Simulation summary

Calculations on NiCr₁₁S₁₆ (P-1, triclinic) with r2SCAN yield a number of electrons in occupied 3d states per Ni atom of 8.6, a mean energy of the filled nickel 3d states measured from the Fermi level of -2.77 eV, a number of electrons in occupied 3d states per Cr atom of 4.7, a mean energy of the filled chromium 3d states measured from the Fermi level of -3.04 eV, a number of electrons in occupied 3p states per S atom of 4.7 and a mean energy of the filled sulfur 3p states measured from the Fermi level of -4.29 eV.
Calculations on Sr₂Au₆SiAs (Pmmn, orthorhombic) with r2SCAN yield a number of electrons in occupied 4p states per As atom of 4.0 and a mean energy of the filled arsenic 4p states measured from the Fermi level of -3.96 eV.